compound; space group; case; experiment; method; result
LuAlO3; Pnma; -; density = 8.4 g/cm³ (298 K, Ce-activated); r2SCAN+rVV10; "calculated density 8.43 g cm⁻³; E_hull (compound itself excluded from the hull) -8 meV per atom; atomization energy per atom 7.06 eV atom⁻¹"
cubic AcTe; Fm-3m; (100) surface; -; r²SCAN; vacuum work function 2.55 eV
Ba3ScTe2Se3; P63/mcm; (10-10) surface; -; r2SCAN+rVV10; surface formation energy 0.51 J/m²
baddeleyite-type niobium oxynitride; -; (11-1) surface; -; r²SCAN; ionization energy 6.53 eV